Calculated properties

r2SCAN gives a neutral vacant nickel site (site 1 of 2) in Ni3La4Sb8 (Fmm2) (30-atom cell) a N(E) within ~0.4 eV of E_F of 0.556 states/eV per atom.